First-principles data

Task: estimate the r²SCAN result for Co7GeSi6 [P4/mmm] (remark: doubtful: it includes the strain energy of another functional's geometry).
Answer: formation energy -0.3 eV per atom

Task: estimate the HSE result for Nb3MoAl2B2 [#156].
Answer: volume 15 Å³ per atom

Task: estimate the r2SCAN+D3(BJ) result for ZrSe2O6 [#164].
Answer: volume 16 Å³ per atom

Q: What does HSE06+D3(BJ) give for Cu2SnTe3 [P21/m]?
A: The density of states within about 0.4 eV of the Fermi level is 0.339 states/eV per atom.